DFT results

Formula	Symmetry	Case	Functional	Result
VMo8	I4/mmm	(110) surface, 13.2 Å film	r2SCAN+SOC	work function 4.56 eV
WTiSiC3	P3m1, No. 156	-	PBEsol	density of states within about 0.2 eV of the Fermi energy 0.377 states/eV per atom; c11 342.3 GPa; c12 145.6 GPa; c13 131.9 GPa; c33 400.8 GPa; c44 -4.93 GPa